## Au2HgSiS3Se (space group Cm)
HSE06 results
calculated minimum direct band gap: 1.122 eV
orientationally averaged effective hole mass (harmonic average): 0.434 m_0

## Mg3WO6 (space group R3)
PBEsol results
θ_D from elastic constants: 576.9 K

## V7Cr (space group I4/mmm)
optB86b-vdW results
DOS near E_F (about ±0.2 eV): 1.610 states/eV per atom

## Zr2AuAl3 (space group R-3m)
PBEsol results
formation energy: -0.7 eV per atom

## double perovskite Ba2NiMoO6 (space group Fm-3m)
sX-LDA results
strong optical absorption onset E_onset at 10 μm⁻¹: 3.965 eV
reflectance at 589 nm: 16.99 %
refractive index n (λ = 589 nm): 2.402
extinction coefficient k at 589 nm: 0.000
refractive index n (λ = 193 nm): 1.488
extinction coefficient k at 193 nm: 0.804

## Zr3Co2Cu (space group P4/mmm)
r2SCAN results
DOS near E_F (about ±0.2 eV): 0.937 states/eV per atom

## uranium borocarbide (UBC) (space group Cmcm), biaxially strained by +0.8% in the (001) plane
PBEsol results
remark: without LO-TO splitting
highest Γ-point phonon frequency: 945 1/cm

## YZr8 (space group P6/mmm)
r2SCAN+SOC results
calculated band gap: 0.0 eV

## MgCdTeSe (space group P4/mmm)
r2SCAN results
formation energy: -0.8 eV per atom

## Ag2NiPbO4 (space group P2/m)
r2SCAN results
remark: not the ground state
atomic volume: 14 Å^3/atom

## ScFeSb (space group P6_3mc), FM
SOGGA results
formation energy: -0.5 eV per atom

## MgGeAs2 (space group P-4m2)
PBEsol results
DOS near E_F (about ±0.2 eV): 0.177 states/eV per atom
Fermi velocity averaged over the Fermi surface: 2.912 10⁵ m/s
Voigt–Reuss–Hill shear modulus: 19.76 GPa
modulus of elasticity (Hill average): 53.04 GPa
C11: 87.80 GPa
C12: 31.73 GPa